When gaseous SiH2(OMe2) is calculated with PBE0-D3(BJ), the Si-H distance (centre to ligand) is 1.534 Å, the Si-O distance (centre to ligand) is 1.991 Å, the intrinsic atomic orbital charge on the central Si is 0.08 e and the Bader charge on the central Si is 1.40 e.